{"formula": "La2Hf2O5Se2", "sg": "I4/mmm", "xc": "DFT-r2SCAN", "median energy of the optical transitions [eV]": 6.973}
{"formula": "Ga2Se3 (gallium(III) selenide)", "sg": "Pnma, #62", "xc": "r²SCAN+rVV10", "median energy of the optical transitions [eV]": 5.439}
{"formula": "Ba2Sc2O5", "sg": "Pbam, #55", "xc": "DFT-PBEsol", "median energy of the optical transitions [eV]": 7.859}
{"formula": "RaPtCl6", "sg": "R-3m, #166", "case": "+1.5% biaxial strain in the (0001) plane, other dimensions held", "xc": "DFT-r2SCAN", "median energy of the optical transitions [eV]": 6.246, "energy relative to the unstrained cell [meV/atom]": 1.002, "mean in-plane stress, positive in tension [GPa]": 0.606}
{"formula": "KNiO6I", "sg": "P312", "case": "-1.2% uniaxial strain along [0001]", "xc": "DFT-r2SCAN", "median energy of the optical transitions [eV]": 4.035, "energy relative to the unstrained cell [meV/atom]": 0.554, "uniaxial stress, positive in tension [GPa]": -0.694}
{"formula": "LiAlSe2 (lithium aluminum selenide)", "sg": "Pmm2, #25", "xc": "DFT-r2SCAN", "median energy of the optical transitions [eV]": 6.894, "energy relative to the I-42d order [meV/atom]": 24.01}
{"formula": "Rb4Te3Se", "sg": "Pm, #6", "case": "on the lattice of Cs4Te3Se", "xc": "TASK", "median energy of the optical transitions [eV]": 7.010}
{"formula": "CsCaSbCl6", "sg": "P312, #149", "case": "+1% biaxial strain in the (0001) plane", "xc": "DFT-PBEsol", "median energy of the optical transitions [eV]": 7.112, "energy relative to the unstrained cell [meV/atom]": 0.434, "mean in-plane stress, positive in tension [GPa]": 0.255}
{"formula": "orthorhombic silicon disulfide", "sg": "Ibam, #72", "xc": "WC", "median energy of the optical transitions [eV]": 7.226}
{"formula": "MgSnSSe", "sg": "P63mc, #186", "xc": "rev-vdW-DF2", "median energy of the optical transitions [eV]": 4.093}
{"formula": "ST12 germanium", "case": "+3% biaxial strain in the (100) plane", "xc": "DFT-PBEsol", "median energy of the optical transitions [eV]": 1.855, "energy relative to the unstrained cell [meV/atom]": 14.74, "mean in-plane stress, positive in tension [GPa]": 3.658}
{"formula": "Li4CdN2", "sg": "C2/m, #12", "case": "+2.4% biaxial strain in the (0001) plane, other dimensions held", "xc": "MN15-L", "median energy of the optical transitions [eV]": 3.884}